DFT results

HfRhPdGa (space group I-4m2) was studied in DFT-r2SCAN, where its ⟨ε2^inter⟩ (800–2500 nm) equals 29.

Within DFT-r2SCAN, PaSiB (space group P-6m2) is found to have a ⟨ε2^inter⟩ (800–2500 nm) of 47.

YNb6Sn6 (space group P6/mmm) was studied in DFT-r2SCAN, where its ⟨ε2^inter⟩ (800–2500 nm) equals 43.

Within DFT-r2SCAN, Pt8Si (space group I4/mmm) is found to have a ⟨ε2^inter⟩ (800–2500 nm) of 53.

TaPt3 (space group Pmmn) was studied in DFT-r2SCAN, where its ⟨ε2^inter⟩ (800–2500 nm) equals 27.

Nb3Ru5 (space group Cmmm) was studied in DFT-r2SCAN, where its ⟨ε2^inter⟩ (800–2500 nm) equals 45.

Within DFT-r2SCAN, Sc2WNi9 (space group P4/mmm) is found to have a ⟨ε2^inter⟩ (800–2500 nm) of 37.

Within DFT-r2SCAN, Ba3Pd2Al9 (space group Immm) is found to have a ⟨ε2^inter⟩ (800–2500 nm) of 29.

Within DFT-r2SCAN, Co2GeP (space group P21/c) is found to have a ⟨ε2^inter⟩ (800–2500 nm) of 22.

Within DFT-r2SCAN, Pr5Ge3C (space group P63/mcm) is found to have a ⟨ε2^inter⟩ (800–2500 nm) of 22.

La3Ru2In3 (space group C2/m) was studied in DFT-r2SCAN, where its ⟨ε2^inter⟩ (800–2500 nm) equals 38.

TaCo2Pd (space group P4/mmm) was studied in DFT-r2SCAN, where its ⟨ε2^inter⟩ (800–2500 nm) equals 23.

Ti6BeSb2 (space group P-62m) was studied in DFT-r2SCAN, where its ⟨ε2^inter⟩ (800–2500 nm) equals 36.

Within DFT-r2SCAN, Zr2Zn2Ga (space group C2/m) is found to have a ⟨ε2^inter⟩ (800–2500 nm) of 36.

Within DFT-r2SCAN, YHf2Pd9 (space group P4/mmm) is found to have a ⟨ε2^inter⟩ (800–2500 nm) of 5.0.

Within DFT-r2SCAN, AgAu3Zn2 (space group Cmmm) is found to have a ⟨ε2^inter⟩ (800–2500 nm) of 36.